{"compound": "amorphous In-Ga oxide (In:Ga = 1:1)", "system": "In atom (bonded to 5 O; 2.71 Å from the defect) at interstitial H (charge -1; as a hydroxyl; nearest metals Ga at 2.5 Å, In at 2.5 Å, In at 2.7 Å, In at 2.7 Å and In at 2.8 Å)", "method": "DFT (r2SCAN)", "remark": "not checked against measurements; a learned potential made the glass; it may ionize in a larger cell; metals trap two of the electrons, and in HSE06 such forms are almost never as stable as charge +1; includes a lasting rearrangement of the glass; without the cell's charged background, about 0.2 eV higher per unit of positive charge; with the core hole its sign may differ", "initial-state contribution to the In 1s binding energy shift from the average over In atoms in the defect-free film [eV]": -0.01, "In 1s binding energy shift in the initial-state approximation, relative to the same atom without the defect [eV]": 0.21}